Computed values

DFT (PBEsol) gives BeZnTe2 in R3m (biaxially strained by +1.5% in the (0001) plane) a calculated minimum direct energy gap of 1.920 eV.
DFT (r2SCAN) gives lanthanum indate in P63/mmc (-1% uniaxial deformation along [11-20]) a calculated E_g of 2.71 eV.
DFT (r2SCAN) gives BaZnAgSnGe in Imm2 (remark: doubtful: the cell is unstable against strain in DFT) a K_0 of 56 GPa.
DFT (r2SCAN) predicts that In2SbBi in P-4m2 has an a-axis lattice constant of 4.713 angstrom, a c of 6.640 angstrom, a mass density of 6.309 g/cm3 and an average nearest-neighbor distance of 2.870 angstrom.